Calculations on germanium(II) sulfide (space group R3m) (-1.5% biaxial strain in the (0001) plane) with RPBE (remark: doubtful: it relaxed to a cell whose proportions differ from the given one's by over 8%) yield a lowest zone-center optical phonon frequency (negative if imaginary) of 154.3 1/cm.
With DFT-PBE, we obtain for AgAl (space group Pmmn) (+1.2% biaxial strain in the (010) plane) a lowest zone-center optical phonon frequency (negative if imaginary) of 92.24 1/cm.
With GFN1-xTB (tight binding), we obtain for SiSn (space group P6₃mc) (-1% uniaxial strain along [1-100]) a lowest zone-center optical phonon frequency (negative if imaginary) of 24.61 1/cm.
Calculations on alpha-quartz SiO2 (space group P3121) with Tersoff (force field) yield a lowest zone-center optical phonon frequency (negative if imaginary) of 141.0 1/cm.
With EAM (force field), we obtain for MoW (space group Cmmm) (+2% biaxial strain in the (100) plane) a lowest zone-center optical phonon frequency (negative if imaginary) of 144.0 1/cm.
Calculations on IrIn (space group Pm-3m) (+3% biaxial strain in the (001) plane, other dimensions held) with DFT-PBE yield a lowest zone-center optical phonon frequency (negative if imaginary) of 123.4 1/cm.
With vdW-DF-cx, we obtain for ilmenite-type lithium metatantalate (space group R-3) a lowest zone-center optical phonon frequency (negative if imaginary) of 120.8 1/cm.
With DFT (LDA), we obtain for 1T-SnSe2 (space group P-3m1) a lowest zone-center optical phonon frequency (negative if imaginary) of 127.7 1/cm.
With DFT-PBE, we obtain for CaY (space group Pm-3m) (-2% uniaxial strain along [110]) a lowest zone-center optical phonon frequency (negative if imaginary) of 170.9 1/cm.
Calculations on h-magnesia (at 12 GPa) with DFT (LDA) yield a lowest zone-center optical phonon frequency (negative if imaginary) of 302.7 1/cm.
With DFT-r2SCAN, we obtain for aluminium oxide (space group R3m) (+1.5% biaxial strain in the (0001) plane) a lowest zone-center optical phonon frequency (negative if imaginary) of 227.0 1/cm.
Calculations on HfO₄Sn (space group Cmmm) (+1.2% uniaxial strain along [001]) with DFT-PBEsol yield a lowest zone-center optical phonon frequency (negative if imaginary) of 117.5 1/cm.
Calculations on BiBr₂F₂Na (space group P4mm) with DFT-PBEsol yield a lowest zone-center optical phonon frequency (negative if imaginary) of 38.92 1/cm.
Calculations on a 2D sheet of NbSSe with DFT-PBE yield a lowest zone-center optical phonon frequency (negative if imaginary) of 153.4 1/cm.
With SevenNet-0 (machine-learned potential), we obtain for AgNiCu2 (space group Cm) a lowest zone-center optical phonon frequency (negative if imaginary) of 83.81 1/cm.
Calculations on CLi (space group Immm) (+2% biaxial strain in the (001) plane, other dimensions held) with DFT-PBE yield a lowest zone-center optical phonon frequency (negative if imaginary) of 275.8 1/cm.